Calculated properties

r2SCAN+rVV10 gives SbKr$_3$F$_{11}$ (space group P-1, #2) a d$_{NN}$(Kr–F) of 1.81 Å and a d$_{NN}$(Sb–F) of 1.89 Å. r2SCAN+rVV10 gives Ba$_7$As$_4$O (space group C2/m, #12) a d$_{NN}$(Ba–O) of 2.43 Å and a d$_{NN}$(Ba–As) of 3.15 Å.